DFT results

Compound  Space group  System  Theory  Remark  Vacuum work function [eV]
intermetallic Ir4CuAl5(101) surface  P4/mmm  film thickness 8.8 Å  HSE06  -  4.05
intermetallic Ni8Cu(110) surface  I4/mmm  film thickness 15.6 Å  PBEsol  -  5.06
Ca4Pt2Pd  R-3m  (10-11) surface, 8.3 Å film  HSE06  -  2.48
intermetallic Co4Cu3(11-20) surface  R-3m  film thickness 4.9 Å  PBEsol  -  4.50
cobalt aluminum germanide (CoAlGe)  P4/nmm  (100) surface, film thickness 9.7 Å  LDA  doubtful: the differences between the cells may be largely numerical noise or rounding  4.79
intermetallic Ti3Ru2Pt(110) surface  P4/mmm  film thickness 8.8 Å  r2SCAN  -  4.41
Au3Sn2Ge2  C2/m  (001) surface, 12.5 Å film  PBEsol  -  4.47
hafnium titanium nitride (HfTi4N4)  I4/m  (001) surface, film thickness 4.2 Å  rev-vdW-DF2  -  3.01
MnFe2Ni  P3m1  (11-20) surface, 3.7 Å film  r²SCAN+rVV10  doubtful: the cells may differ in a second way, such as a distortion that only some of them made, so their differences needn't come from the stated change  3.77
intermetallic Rh3In(100) surface  Pmmn  film thickness 9.0 Å  r²SCAN+SOC  -  4.75
strontium nickel germanide (SrNiGe2)  R-3m  (11-20) surface, film thickness 4.0 Å  r²SCAN+rVV10  -  3.42
Y5SiSe5(100) surface  C2/m  film thickness 18.2 Å  PBEsol  -  3.50
scandium titanium ruthenium silicide (Sc2TiRu3Si3)  Amm2  (010) surface, film thickness 17.4 Å  vdW-DF3-opt2  -  4.07
intermetallic Ag4Al5(100) surface  P-1  film thickness 16.1 Å  PBEsol  -  4.18
strontium iridium gallium germanide (SrIr4Ga2Ge4)  I-42m  (001) surface, film thickness 8.9 Å  LDA  -  4.70
scandium nitride (Sc2N)  -  (001) thin film, thickness ≈ 7 Å  LDA  -  3.07